Computed values

L12 Fe$_3$Pd by DFT-r2SCAN -> min. optical phonon freq. at Γ (imag. as negative) 121.1 cm^-1
SnMoS$_4$ [P$\bar{6}$m2], -1% biaxial strain in the (0001) plane by PBE+D3(BJ) -> min. optical phonon freq. at Γ (imag. as negative) 34.80 cm^-1
Cd5HgSe2Te4 [P3m1] by DFT-PBE -> min. optical phonon freq. at Γ (imag. as negative) 14.87 cm^-1
PdAu$_2$Ag$_2$Sb [P$\bar{4}$m2] by PET-MAD-S 1.6 (machine-learned potential) -> min. optical phonon freq. at Γ (imag. as negative) 45.71 cm^-1
YScAl2O6 [P-3m1], on the lattice of YLuAl2O6 by MACE-MPA-0 (machine-learned potential) -> min. optical phonon freq. at Γ (imag. as negative) 120.3 cm^-1
2H-tungsten diselenide [P6$_3$/mmc] by rev-vdW-DF2 -> min. optical phonon freq. at Γ (imag. as negative) 22.27 cm^-1
stannous fluoride [P4$_1$2$_1$2], +1.6% uniaxial strain along [100], other dimensions held by DFT-PBE -> min. optical phonon freq. at Γ (imag. as negative) 31.00 cm^-1
ScTi$_3$C$_4$ [Cmmm] by MACE-MPA-0 (machine-learned potential) -> min. optical phonon freq. at Γ (imag. as negative) 206.9 cm^-1
SiGe [P6$_3$/mmc], +1.2% uniaxial strain along [11-20] by Tersoff (force field) -> min. optical phonon freq. at Γ (imag. as negative) 75.98 cm^-1
SrPbTi2S6 [P4/mmm] by PET-MAD-S 1.6 (machine-learned potential) -> min. optical phonon freq. at Γ (imag. as negative) -116.3 cm^-1
CdHgSeTe [R3m], on the lattice of MgHgSeTe by DFT-PBEsol -> min. optical phonon freq. at Γ (imag. as negative) 19.71 cm^-1
In$_3$PAs$_2$ [Cmc2$_1$] by PET-MAD-S 1.6 (machine-learned potential) -> min. optical phonon freq. at Γ (imag. as negative) 49.83 cm^-1
GaIn$_2$As$_2$Sb [P3m1] by DFT (LDA) -> min. optical phonon freq. at Γ (imag. as negative) 31.91 cm^-1
Al2NP [P3m1], at 5 GPa by DFT (LDA) -> min. optical phonon freq. at Γ (imag. as negative) 140.8 cm^-1
NiTaN$_2$ [P$\bar{6}$m2] by PET-OMat-S (machine-learned potential) -> min. optical phonon freq. at Γ (imag. as negative) -163.1 cm^-1
Zn4SeS3 [P-43m] by DFT-r2SCAN -> min. optical phonon freq. at Γ (imag. as negative) 84.45 cm^-1, orientationally averaged electronic relative permittivity ε$_r$,∞ 5.667, extraordinary minus ordinary refractive index 0.000
MnZnTe$_2$ [R$\bar{3}$m] by MACE-MPA-0 (machine-learned potential) -> min. optical phonon freq. at Γ (imag. as negative) 47.86 cm^-1
lithium niobite (LiNbO$_2$), +3% biaxial strain in the (0001) plane by DFT (LDA) -> min. optical phonon freq. at Γ (imag. as negative) 70.91 cm^-1
V2Se5 [Pbam] by PET-OMat-S (machine-learned potential) -> min. optical phonon freq. at Γ (imag. as negative) 23.55 cm^-1
Pb$_6$C$_5$Ge [P31m] by MACE-MPA-0 (machine-learned potential) -> min. optical phonon freq. at Γ (imag. as negative) 51.13 cm^-1
GaBPSb [Pmm2] by DFT-PBE -> min. optical phonon freq. at Γ (imag. as negative) 88.45 cm^-1
YInN$_2$ [R$\bar{3}$m], on the lattice of ScInN2 by DFT-PBEsol -> min. optical phonon freq. at Γ (imag. as negative) 142.3 cm^-1
trigonal iridium ditelluride by optB88-vdW -> min. optical phonon freq. at Γ (imag. as negative) 111.2 cm^-1
tungsten disulfide, two-dimensional crystal, +2% uniaxial strain in its plane, at right angles to a shortest lattice vector, other dimensions held by GFN1-xTB (tight binding) -> min. optical phonon freq. at Γ (imag. as negative) 301.8 cm^-1
AgSn [Pmmn] by DFT-PBE -> min. optical phonon freq. at Γ (imag. as negative) 37.90 cm^-1
silver metaphosphate [R$\bar{3}$c] by SevenNet-l3i5 (machine-learned potential) -> min. optical phonon freq. at Γ (imag. as negative) -445.2 cm^-1
sodium hexachloroniobate, two-dimensional crystal by PET-OMat-S (machine-learned potential) -> min. optical phonon freq. at Γ (imag. as negative) 17.98 cm^-1
In2SbAs [P3m1] by DFT-PBE -> min. optical phonon freq. at Γ (imag. as negative) 27.99 cm^-1
cubic perovskite calcium titanate by PET-OMAD-S (machine-learned potential) -> min. optical phonon freq. at Γ (imag. as negative) -131.4 cm^-1
AlCu [Pmmn], +2.4% biaxial strain in the (010) plane by PET-MAD-S 1.6 (machine-learned potential) -> min. optical phonon freq. at Γ (imag. as negative) 129.8 cm^-1
Ga4PAs2Sb [Cm] by PET-MAD-S 1.6+D3(BJ) (machine-learned potential) -> min. optical phonon freq. at Γ (imag. as negative) 57.93 cm^-1
CdHgSe$_2$ [P$\bar{4}$m2], -0.5% biaxial strain in the (001) plane by Stillinger-Weber (force field) -> min. optical phonon freq. at Γ (imag. as negative) 82.40 cm^-1